With DFT (PBE), we obtain for neutral P on the Al site (next to 3 As and 1 P) in Al2PAs (#156) (under +1.2% of biaxial strain in the (0001) plane, 36-atom cell) a mean outward relaxation of the nearest neighbours around the defect of 0.048 Å and a maximum host-atom displacement of 0.066 Å.

With DFT (r2SCAN), we obtain for a neutral Sn-on-Ge antisite (next to 1 Si and 3 Sn) in Sn2GeSi (P3m1) (32-atom cell) a mean outward relaxation of the nearest neighbours around the defect of 0.114 Å and a maximum host-atom displacement of 0.161 Å.